Simulation summary

## Zr4GeC2As [P-6m2]
PET-OMAD-S (machine-learned potential) results
elastic stiffness constant C<sub>44</sub>: 117.8 GPa
VRH Poisson's ratio: 0.257
speed of sound (longitudinal, polycrystalline): 6.163 km/s
polycrystalline transverse sound velocity: 3.526 km/s
elastic Debye temperature θ<sub>D</sub>: 462.1 K

## TaLaSbO [P4/nmm]
MACE-MPA-0 (machine-learned potential) results
elastic stiffness constant C<sub>44</sub>: 63.73 GPa
VRH Poisson's ratio: 0.304
speed of sound (longitudinal, polycrystalline): 4.313 km/s
polycrystalline transverse sound velocity: 2.287 km/s
elastic Debye temperature θ<sub>D</sub>: 275.4 K